First-principles data

H_i in low-density a-InGaZnO₄ (ρ = 4.75 g/cm³), in charge state +1, bonded as H–O(In)2 with O–In distances 2.05, 2.14 Å, next O 1.63 Å from H by DFT-r2SCAN (remark: a learned potential made the glass; this method's wavenumbers just missed their lab check) -> harmonic O–H stretch wavenumber 3108 cm-1, O–H distance 0.994 Å, q_Bader(H) 0.63 e